First-principles data

LAK on r²SCAN geometries gives InP (F-43m) with Sb on 6.25% of the P sites (1.2×10²¹ cm⁻³) (periodic array of neutral dopants, at the undoped r2SCAN+rVV10 lattice, no spin-orbit coupling) (remark: not checked against measurements) a number of mobile carriers per dopant in the bands of the host of 0.00. HSE06 on r²SCAN geometries predicts that bulk InAs (F-43m) in which 3.12% of the arsenic sites are occupied by chlorine (impurity density 5.6×10²⁰ cm⁻³) (periodic array of neutral dopants, at the undoped r2SCAN+rVV10 lattice, site symmetry mm2, no spin-orbit coupling) (remark: not checked against measurements; the host is distorted throughout the cell; one dopant per cell can't show mixed charge states) has a number of mobile carriers per dopant in the bands of the host of 0.00. DFT-r2SCAN predicts that bulk AlN (P63mc) in which boron occupies 2.78% of the aluminum positions (impurity density 1.3×10²¹ cm⁻³) (neutral dopants in a periodic supercell, undoped r2SCAN lattice parameters, without SOC) (remark: not checked against measurements) has a number of mobile carriers per dopant in the bands of the host of 0.00. LAK on r²SCAN geometries gives bulk GaN (P63mc) in which calcium occupies 6.25% of the gallium positions (impurity density 2.7×10²¹ cm⁻³) (neutral dopants in a periodic supercell, undoped r2SCAN lattice parameters, without SOC) (remark: not checked against measurements; one dopant per cell can't show mixed charge states) a number of mobile carriers per dopant in the bands of the host of 0.00. LAK on r²SCAN geometries gives rutile GeO<sub>2</sub>:Si (P42/mnm) with Si_Ge on 2.08% of Ge sites, 7.5×10²⁰ cm⁻³ (neutral dopants in a periodic supercell, undoped r2SCAN lattice parameters, without SOC) (remark: not checked against measurements) a number of mobile carriers per dopant in the bands of the host of 0.00. HSE06 on r²SCAN geometries predicts that bulk InSb (F-43m) in which 3.12% of the antimony sites are occupied by bismuth (impurity density 4.5×10²⁰ cm⁻³) (without spin-orbit coupling, r2SCAN+rVV10 cell size and shape kept as before doping, periodically spaced neutral dopants) (remark: not checked against measurements) has a number of mobile carriers per dopant in the bands of the host of 0.00, a theoretical bandgap of the undoped material of 0.317 eV and a theoretical HOMO–LUMO gap of the doped supercell over the sampled k-points of 0.274 eV. LAK on r²SCAN geometries gives monoclinic Ga<sub>2</sub>O<sub>3</sub> (β phase, C2/m) with a substitutional Y density of 6.3×10²⁰/cm³ (1.67% of the Ga lattice sites) (ordered array of neutral impurities, 6 nearest-neighbor O, pure host's r2SCAN lattice, spin-orbit coupling neglected) (remark: not checked against measurements) a number of mobile carriers per dopant in the bands of the host of 0.00. r²SCAN on r²SCAN+rVV10 geometries gives hexagonal 2H-MoTe<sub>2</sub> (P63/mmc) with Te sites 1% occupied by Br (2.6×10²⁰ dopants/cm³) (bulk vdW solid, neutral dopant array, undoped-host lattice parameters from r2SCAN+rVV10, site point group m, SOC off) (remark: not checked against measurements; another form is close in energy, and other methods may prefer it; one dopant per cell can't show mixed charge states) a number of mobile carriers per dopant in the bands of the host of 0.00. LAK on r²SCAN+rVV10 geometries predicts that 2H-MoTe2 (P63/mmc) with P on 1.56% of the Te sites (4.1×10²⁰ cm⁻³) (bulk layered crystal, periodic array of neutral dopants, at the undoped r2SCAN+rVV10 lattice, no spin-orbit coupling) (remark: not checked against measurements; one dopant per cell can't show mixed charge states) has a number of mobile carriers per dopant in the bands of the host of 0.00. DFT-r2SCAN predicts that 4H-SiC (P63mc) with a substitutional O concentration of 1.3×10²¹/cm³ (2.78% of Si lattice sites) (neutral dopants in a periodic supercell, hexagonal site with 4 C neighbours, lattice fixed at the undoped host's r2SCAN values, site symmetry m, without spin-orbit coupling) (remark: not checked against measurements; another form is close in energy, and other methods may prefer it; one dopant per cell can't show mixed charge states) has a number of mobile carriers per dopant in the bands of the host of 0.00. TASK on r²SCAN geometries gives InGaZnO<sub>4</sub> (R3m) containing 1.4×10²¹ cm⁻³ of Re_Ga defects (11.1% of Ga sites) (Ga and Zn ordered into separate layers, periodic C<sub>1h</sub> impurity centers in the neutral charge state, lattice vectors from r2SCAN before doping, SOC off) (remark: not checked against measurements; another form is close in energy, and other methods may prefer it; one dopant per cell can't show mixed charge states) a number of mobile carriers per dopant in the bands of the host of 0.00. HSE06 on r²SCAN+rVV10 geometries predicts that hexagonal 2H-WSe<sub>2</sub> (P63/mmc) with Se sites 2.08% occupied by Te (6.7×10²⁰ dopants/cm³) (layered bulk, periodic dopants (q = 0), undoped r2SCAN+rVV10 cell, w/o SOC) (remark: not checked against measurements) has a number of mobile carriers per dopant in the bands of the host of 0.00, a theoretical bandgap of the undoped material of 1.497 eV and a theoretical HOMO–LUMO gap of the doped supercell over the sampled k-points of 1.472 eV. TASK on r²SCAN geometries gives InAlP<sub>2</sub> in the P-4m2 structure with 3.12% substitution of In by Ge (3.4×10²⁰ cm⁻³) (chemically ordered alloy, periodic neutral impurities, r2SCAN lattice of the undoped host, spin-orbit coupling neglected) (remark: not checked against measurements; one dopant per cell can't show mixed charge states) a number of mobile carriers per dopant in the bands of the host of 0.00.